α-alumina, Rh in an interstitial position, charge +2, spin 1/2, about Ci symmetry, nucleus: O with 4 Al at 1.85 to 1.98 Å, 4.67 Å from the atom with the most spin, mean of 2 alike by r²SCAN on HSE06 geometries (remark: in a test radical the isotropic part was over 25% off the all-electron value) → ¹⁷O isotropic hyperfine coupling constant -4.30 MHz, ¹⁷O dipolar hyperfine coupling T (A∥ = a_iso + 2T) -0.84 MHz
4H-silicon carbide (P63mc, no. 186), Mg–P complex (Mg_Si–P_C), 4H polytype, charge 0, spin 1/2, on the quasi-cubic site of C and the quasi-cubic site of Si, about Cs symmetry, nucleus: P with 3 Si at 2.13 to 2.15 Å and 1 Mg at 2.34 Å, part of the defect, 3.22 Å from the atom with the most spin by DD-PBE0 on HSE06 geometries (remark: rough, as it's sensitive to the k-mesh; the isotropic part lacks core polarization) → ³¹P Fermi contact hyperfine constant 38.2 MHz, b(³¹P) (A∥ = a + 2b) 12.7 MHz
a-HfO2 (6.7 OH/nm²), C atom (bonded to 3 H and N) of intact adsorbed HNEtMe, coverage 0.84 per nm² by PBEsol ΔSCF on r²SCAN+rVV10 geometries (remark: not checked against measurements; one small patch, and a learned potential made the glass) → core-level C 1s binding-energy shift (relative to C bonded to 3 H and N in gaseous HNEtMe) -0.98 eV
isolated Zr(ads) at step B (triangular microfacet) of Rh(111) by transition-state theory on r²SCAN+rVV10 with PBEsol's prefactor (remark: this method missed its lab check on barriers; the slab's magnetism may be an artefact) → hopping rate per path along the step edge, at its foot, at 25 °C 4.9e+06 s⁻¹, hopping rate per path along the step edge, at its foot, at 100 °C 6.2e+07 s⁻¹, hopping rate per path along the step edge, at its foot, at 250 °C 1.1e+09 s⁻¹, hopping rate per path along the step edge, at its foot, at 400 °C 5.4e+09 s⁻¹
zinc-blende GaAs (F-43m), Te on As's site next to a vacancy of As, net spin 0 μB at charge +2 and 1 μB at charge +1 by HISS (remark: one charge is never the lowest (negative U)) → generalized coordinate change ΔQ, charge states +2/+1 5.33 amu^½ Å, largest single-atom relaxation between charge states +2 and +1 0.57 angstrom
adsorbate-free Co(0001), band of the symmetric Co-Cl stretch of Cl bonded to three Co (mixed with the motion of the slab's own bonds; one mode per cell) at the reacting site after the step MoO2Cl2 → MoO2Cl* + Cl*, 0.8 nm² cell by r²SCAN+rVV10 (remark: not checked against measurements; the product may have lower forms) → IR intensity per cell with the field normal to the surface 0.4 km/mol
Ru solute at the Σ9 (114)[1-10] STGB in bcc W, 1.17 solute atoms per nm² by r2SCAN meta-GGA (remark: this method missed its lab check) → E_seg at the most stable site (reference: most stable site in bulk W, negative = bound) -1.51 eV
gaseous B(CH2tBu)Cl2, name: dichloro(neopentyl)borane by binary-encounter-Bethe (BEB) theory on G0W0 levels//ωB97X-D3(BJ) (remark: not checked against measurements) → σ_ion (total, electron impact, 100 eV) 22.1 Å², σ_ion (total, electron impact, 200 eV) 17.2 Å², σ_ion (total, electron impact, 500 eV) 9.94 Å², σ_ion (total, electron impact, 1000 eV) 5.98 Å²
interstitial hydrogen near the interface of a HfO2 layer on In-terminated InAs(001), 2.1 Å into the InAs from interface 1, the upper cation-terminated (001) face of InAs against HfO2, bonded to 1 As at charge +1, bonded to 1 In at charge -1 by HSE06 hybrid DFT (remark: one site in one model) → net spin magnetic moment in charge state 0 1 μB, minimum bond length at the H atom (H–As bond), charge state 0 1.561 angstrom, net atomic charge on the H atom from IAO population analysis, charge state 0 -0.03 e, largest local magnetic moment by Hirshfeld analysis, on In, charge state 0 0.26 μB
alpha-quartz SiO2 (P3221), Ge on Si's site next to interstitial Cu, charge +2, spin 1/2, about C1 symmetry, nucleus: Si with 4 O at 1.57 to 1.69 Å, 2.75 Å from the atom with the most spin by HSE06 hybrid DFT (remark: the isotropic part lacks core polarization) → ²⁹Si isotropic hyperfine coupling constant 3.41 MHz, anisotropic HF interaction constant b for ²⁹Si (defined by A∥ = a + 2b) -0.52 MHz
amorphous indium-zinc oxide (5:1 In:Zn), In atom (neighbours O at 2.09, 2.15, 2.21, 2.24, 2.26 and 2.45 Å; nearest metal In at 3.15 Å; 2.52 Å from the defect) at an O vacancy (charge +2; the missing O was bonded to 3 In; nearest metals In at 2.3 Å, In at 2.5 Å, In at 3.2 Å, In at 3.6 Å and In at 3.7 Å) by HSE06 on r²SCAN geometries (remark: such values missed their lab check, which had only other elements; a learned potential made the glass; includes a lasting rearrangement of the glass) → ¹¹⁵In quadrupole coupling C_Q (eQV_zz/h) 339 MHz, quadrupolar asymmetry parameter η_Q 0.16
the reaction Al(CH3O)* → Al* + CH3O* on Al-terminated D023-ZrAl3(110) by RPBE//rev-vdW-DF2 (remark: the barrier may be far too high, as the top wasn't joined to the reactant; no saddle, as the path falls straight to the products) → E_max(proposed path) − E(adsorbed reactant) 0.37 eV
CH3C(CH)CH2* → CH3C(CH)CH* + H* step on the (101) face of Al/Cu-terminated θ-CuAl2 by optB88-vdW//rev-vdW-DF2 (remark: not checked against measurements; the surface itself rearranges) → reaction energy with each species adsorbed separately 0.30 eV
rhombohedral indium gallium zinc oxide (R3m, no. 160), substitutional Ag impurity at the In site, ordered model, neutral, 2 unpaired electrons by HSE06 hybrid DFT → on-site IFC of Ag (softest axis) 13.1 eV/Å², middle eigenvalue of the on-site force-constant matrix of Ag 18.9 eV/Å², on-site IFC of Ag (stiffest axis) 18.9 eV/Å²
amorphous GeSe2, reaction Se-Se + HCl → Se-Cl + H-Se of one molecule with one Se-Se bond, at one 2.4 Å bond picked for a low transition state, with the attacked Se bonded to 1 Ge and 1 Se, and the leaving Se to 1 Ge and 1 Se at an angle of 94° to the bond by transition-state theory on r²SCAN+rVV10 (remark: not checked against measurements; a learned potential made the glass; may be several orders of magnitude too high; the highest of 2 saddles; rough, as the saddle's unstable mode wasn't resolved; no tunnelling or back reaction) → common logarithm of the rate constant in s⁻¹ at T = 25 °C, given a molecule neighboring the bond -7.5, common logarithm of the rate per bond in s⁻¹ at sorption equilibrium with 1 bar of gas at 25 °C -17.7
HZO (Pc, no. 7), Al–Y complex (Al_Zr–Y_Hf), polar orthorhombic phase, Hf and Zr in alternate (001) planes, charge 0 by r2SCAN meta-GGA → Bader charge of one O atom 3.2 Å from the defect center (lower value of the 2 types at that distance) -1.40 e, q_Bader(O) for one atom 3.2 Å from the defect center (higher of 2 distinct values at this distance) -1.28 e, q_Bader(O) for one atom 3.4 Å from the defect center -1.34 e, q_Bader(O) for one atom 3.5 Å from the defect center -1.45 e, q_Bader(O) for one atom 3.6 Å from the defect center -1.33 e, q_Bader(Hf) for one atom 3.8 Å from the defect center 2.65 e